Simulation summary

crystal & system & method & remark & result \\
\hline
gas-phase ion-pair formation e⁻ + Al(CH2tBu)Cl2 → AlCl2⁻ + CH2tBu⁺ (rearranged) + e⁻ & - & B2GP-PLYP-D3(BJ)//ωB97X-D3(BJ) & not checked against measurements & thermochemical threshold at 0 K 7.59 eV \\
CH$_3$CHC(O)CHCCHC on the (0001) surface of ruthenium & - & r2SCAN+rVV10//rev-vdW-DF2 & the same calculation in rev-vdW-DF2 missed its lab check & ΔE$_f$ (vs. CH$_4$(g), H$_2$O(g), H$_2$(g)) 6.43 eV \\
loss of one F atom from adsorbed AlFI to the Al/Rh-terminated RhAl(110) surface, leaving AlI* and F* & - & harmonic transition-state theory on rev-vdW-DF2 & this method missed its lab check on barriers & log10 of the backward rate constant in site⁻¹ s⁻¹ at 300 °C and unit coverages 10.7 \\
Si(OH)$_3$–CH$_3$ + OH⁻(aq) (Si–C cleavage, low-k SiCOH cluster model) & 1 M etchant, 3 more waters treated explicitly, associative channel & ωB97M-V/C-PCM//B3LYP-D4 & this method missed its lab check; the change with temperature is unreliable & base-10 logarithm of the per-bond Eyring rate in s⁻¹ at 80 °C and an etchant concentration of 1 mol L⁻¹ -5.6 \\